Simulation summary

1. GaTlCl₂F₄ [C2/m, monoclinic]: PET-MAD-S 1.6 (machine-learned potential) Θ_D (elastic) 271.4 K
2. LiNi2IO6 [R3]: CAM-B3LYP Θ_D (elastic) 502.1 K
3. Ru₃TiSc₂Si₃ [Amm2, orthorhombic]: DFT-PBEsol Θ_D (elastic) 531.1 K
4. PbSr₄Se₅ [I4/m, tetragonal]: DFT-PBEsol Θ_D (elastic) 244.5 K
5. Au₈WHf [Cmmm, orthorhombic]: DFT-PBEsol Θ_D (elastic) 199.8 K
6. Hg3STe2 [Cmc21]: PET-MAD-S 1.6 (machine-learned potential) Θ_D (elastic) 139.8 K
7. TlPbNaBr₆ [P312, trigonal]: DFT-PBEsol Θ_D (elastic) 100.5 K
8. Rh₂TaHf [P-1, triclinic]: PET-OMat-S (machine-learned potential) Θ_D (elastic) 257.2 K
9. AgCs₃Br₄ [Pm-3m, cubic]: DFT-PBEsol Θ_D (elastic) 117.3 K
10. ordered Sc₀.₂₅Ga₀.₂₅Al₀.₅N [Pmm2, orthorhombic]: vdW-DF2 Θ_D (elastic) 673.1 K
11. GaBNAs [Pmc21]: DFT-PBEsol Θ_D (elastic) 502.8 K
12. SrNa₂SiO₄ [I-42m, tetragonal]: HISS Θ_D (elastic) 412.8 K
13. Ba₃Se₂Te [P-3m1, trigonal]: DFT-PBEsol Θ_D (elastic) 199.5 K
14. ordered Sn₀.₅Ge₀.₂₅Si₀.₂₅ [Pmm2, orthorhombic]: DFT-HSE06 Θ_D (elastic) 302.1 K
15. ScInCu₂O₄ [C2/m, monoclinic]: DFT-PBEsol Θ_D (elastic) 376.5 K
16. Zn2GaPN4 [I-4]: DFT-PBEsol Θ_D (elastic) 649.2 K
17. ordered Cd₀.₂₅Hg₀.₂₅Zn₀.₅Te [P-42m, tetragonal]: DFT-PBEsol Θ_D (elastic) 179.1 K
18. TaCu₃S₃Te [R3m, rhombohedral]: DFT (LDA) Θ_D (elastic) 273.4 K
19. ordered Ga₀.₂Al₀.₈As [I-4m2, tetragonal]: GFN1-xTB (tight binding) Θ_D (elastic) 309.0 K
20. NiTi₂B₂ [Cmmm, orthorhombic]: DFT-PBEsol Θ_D (elastic) 779.4 K
21. PdPtMgSi [F-43m, cubic]: DFT-PBEsol Θ_D (elastic) 221.8 K
22. Ca2AlF8 [C2/m]: DFT-PBEsol Θ_D (elastic) 422.8 K
23. V₆PbBa₂O₁₈ [C222, orthorhombic]: HISS Θ_D (elastic) 302.1 K
24. Al2CO [P-4m2]: DFT-PBEsol Θ_D (elastic) 812.5 K
25. GaKF₃ [P-1, triclinic]: vdW-DF2 Θ_D (elastic) 242.2 K
26. Al₂CS [P-4m2, tetragonal]: DFT-r2SCAN Θ_D (elastic) 706.0 K
27. Pd₂Au [I4/mmm, tetragonal]: DFT-PBEsol Θ_D (elastic) 240.3 K
28. Mg2CdZnSe4 [Pmm2]: DFT-PBEsol Θ_D (elastic) 225.9 K
29. ordered In₀.₃₇₅Al₀.₆₂₅P₀.₇₅Sb₀.₂₅ [R3m, rhombohedral]: DFT-PBEsol Θ_D (elastic) 323.3 K
30. ordered SrMgZnSi₁.₅Ge₀.₅ [C2, monoclinic]: DFT-PBEsol Θ_D (elastic) 366.8 K
31. Sn₃In₅Ni₄ [P-43m, cubic]: DFT (LDA) Θ_D (elastic) 284.5 K
32. ordered MnAs₂.₅P₁.₅ [P1, triclinic]: SevenNet-l3i5 (machine-learned potential) Θ_D (elastic) 330.3 K